Computed values

TiNbCu4Al2 in Pmm2 | PBEsol | bulk modulus 148 GPa